Calculated properties

r2SCAN ΔSCF on r2SCAN+rVV10 geometries predicts that a surface O atom (bonded to H and Al, and to Al of the adsorbate; 0.5 Å below the adsorbate-free surface's top heavy atom) beside the adsorbed product of the step O-H* + AlMe3 → O-AlMe2* + CH4 on amorphous Al2O3 with 7.2 OH per nm² (coverage 0.90 per nm²) (remark: its lab check passed, but had no case like this; one small patch, and a learned potential made the glass; the surface is metastable, as it has a lower form; the product may have lower forms) has an O 1s BE (vs. E_vac of the adsorbate-free surface, one-point calibration to experiment) of 538.16 eV, an O 1s BE shift from the substrate signal of 2.13 eV, an initial-state contribution to the O 1s core-level shift relative to the substrate peak of 1.16 eV and a core-hole screening contribution to the O 1s BE shift relative to the substrate signal of 0.97 eV.

HSE06 ΔSCF on r2SCAN+rVV10 geometries gives a surface O atom (bonded to 3 Hf, and to Hf of the adsorbate; 1.2 Å below the adsorbate-free surface's top heavy atom) beside intact adsorbed Hf(OiPr)4 on OH-terminated m-HfO2(-111) (terminal OH: 2.3 nm⁻², bridging OH: 2.3 nm⁻²) (adsorption density 0.57 nm⁻²) (remark: its lab check passed, but had no case like this) an O 1s BE (vs. E_vac of the adsorbate-free surface, one-point calibration to experiment) of 535.07 eV and an O 1s BE shift from the substrate signal of -0.13 eV.